## Ca4NiO5 in #26
HSE06 results
computed minimum direct band gap: 4.44 eV
ρ: 3.89 g/cm^3
energy above the convex hull of competing phases: 44 meV per atom

## Fe2Ir4LiMg2V3 in #164
r2SCAN results
heat of formation: -0.3 eV per atom